Simulation summary

According to one-shot HSE06 on r2SCAN+rVV10 orbitals and geometries, a free-standing (001) film of 6 cation layers cut from anatase (I41/amd) TiO2 (in-plane lattice relaxed, with areas as cut, bare) (remark: not checked against measurements; these methods wrongly put other TiO2 phases below rutile) has a total energy referenced to the bulk rutile structure (space group P42/mnm) of 163.7 meV per cation and a parent-crystal energy referenced to the bulk P42/mnm rutile phase of -90.5 meV per cation.